* diamond cubic silicon (Fd-3m, cubic), complex of zinc at a substitutional site and carbon at a substitutional site, charge 0, spin 1, about C3v symmetry, nucleus: Si with 4 Si at 2.35 to 2.37 Å, 2.35 Å from the atom with the most spin, mean of 6 alike: HSE06 (remark: the isotropic part lacks core polarization) ²⁹Si isotropic hyperfine coupling constant -3.98 MHz, anisotropic part b of the silicon-29 hyperfine interaction (where A∥ = a + 2b) -2.61 MHz
* monoclinic Hf0.5Zr0.5O2 (P21/c) alloyed with Ti at 6.25% of the metal sites, epitaxially strained to the (001) plane of the polar phase at -2% biaxial strain, in its own lowest-energy orientation, single Hf15Zr15Ti2O64 SQS: r2SCAN+rVV10 (remark: not checked against measurements) pseudocubic lattice parameter, shortest axis 4.918 Å, length of the middle pseudocubic axis 5.138 Å, maximum pseudocubic lattice parameter 5.328 Å
* gas-phase dissociative electron attachment e⁻ + HiPr-amd → CH3CHNC(CH3)NHCH(CH3)2⁻ + CH3, parent molecule: N,N'-diisopropylacetamidine: B2GP-PLYP-D3(BJ)//ωB97X-D3(BJ) (remark: not checked against measurements) thermodynamic threshold (T = 0 K) 3.08 eV
* NH3OH monocation in an aqueous medium, singlet, protonated at O on N and amine N; ligand, in any protonation state: hydroxylamine: B3LYP-D4/C-PCM with 12 explicit outer waters mean number of H-bonds donated by the solute to the outer waters 4, avg. no. of H-bonds accepted from outer H₂O 1.3
* Si-terminated IrSi(011) with one Ir atom 0.8 Å below the surface replaced by Ru, axes chosen so that b < a < c: RPBE on rescaled rev-vdW-DF2 geometries (remark: the same calculation in rev-vdW-DF2 missed its lab check on pure metals) formation energy of substitutional Ru on the Ir site (referenced to the elemental solids) 0.47 eV, segregation energy ΔE_seg referenced to a like site 3.5 Å beneath the surface (negative values favour this site) 0.10 eV
* amorphous SiO2 with 4.1 OH per nm², reaction O-H* + Ru(cymene)(chd) → O-Ru(cymene)(chd·H)* (Ru(cymene)(chd) = (1,3-cyclohexadiene)(p-cymene)ruthenium) at a full inhibitor layer of (dimethylamino)trimethylsilane (bound by SiMe3(NMe2) + H* → SiC3H9* + C2H7N; 2.8 per nm²), 1.45 nm² cell, gas at 10 Pa: transition-state theory on ωB97M-V//r2SCAN+rVV10 (remark: not checked against measurements; a spectator ligand has slipped on or left its metal; one patch of a glass that a learned potential made; the slab has a lower form; with estimated vibrations) Ea(from adsorbed state, 250 °C) in the Arrhenius rate law 3.32 eV, log10 of the rate constant from the adsorbed state in s⁻¹ at 250 °C -20.0, base-10 logarithm of the reverse rate coefficient in s⁻¹ at 250 °C 2.0, log10 of the site-normalized forward reaction rate in s⁻¹ at 250 °C, treating the reaction as irreversible -27.6
* beta-silicon nitride, interstitial tantalum atom, charge -2, spin 1/2, about C1 symmetry, nucleus: Si with 4 N at 1.73 to 1.76 Å, 3.51 Å from the atom with the most spin: HSE06 (remark: a lower, rearranged state exists) Voronoi atomic spin population ρ 0.006 electrons, site-projected net spin of s character (PAW sphere) 0.001 electrons, d-orbital spin population in the atom's PAW sphere 0.001 electrons
* gas-phase dissociative electron attachment e⁻ + 2-C5F8 → CF3CCCF2 + CF3⁻, parent molecule: octafluoro-2-pentyne: ωB97M-V//ωB97X-D3(BJ) (remark: not checked against measurements) thermodynamic threshold (T = 0 K) 1.78 eV